DFT results

compound & symmetry & theory & K$_0$ [GPa] \\
\hline
BaPdPtZn & R3m & r2SCAN meta-GGA & 58 \\
NaBN$_2$H$_6$ (sodium hydrazinidoborane) & P2$_1$/c, No. 14 & r2SCAN meta-GGA & 17 \\
Sr2CeTa2N6 & I4/mmm & r2SCAN meta-GGA & 155 \\
orthorhombic palladium disulfide & - & r2SCAN+rVV10 & 53 \\
CrPS$_4$ (chromium thiophosphate) & C2/m, No. 12 & r2SCAN+rVV10 & 32 \\
Ba$_3$AgSbO$_6$ & R-3c, No. 167 & r2SCAN meta-GGA & 95 \\
intermetallic NiAuZn$_2$ & P4/mmm, No. 123 & r2SCAN meta-GGA & 151 \\
molybdenum gallium germanide Mo$_6$GaGe & Pm-3, No. 200 & r2SCAN meta-GGA & 248 \\
BiScO$_3$ (bismuth scandate) & R3c, No. 161 & r2SCAN meta-GGA & 84 \\
lead zirconium titanium oxide Pb$_3$ZrTi$_2$O$_9$ & Cm, No. 8 & r2SCAN meta-GGA & 86 \\
La6PN4 & Cmcm & r2SCAN meta-GGA & 84 \\
SrCaPtZn & Amm2 & r2SCAN meta-GGA & 43 \\
intermetallic Lu$_2$Zn$_{17}$ & R-3m, No. 166 & r2SCAN meta-GGA & 98 \\
strontium lanthanum tin oxide Sr$_2$LaSnO & P4/mmm, No. 123 & r2SCAN+rVV10 & 60 \\
α-PdBi$_2$ & - & r2SCAN meta-GGA & 58 \\
intermetallic Y$_3$CuZn$_2$ & P4/mmm, No. 123 & r2SCAN meta-GGA & 68 \\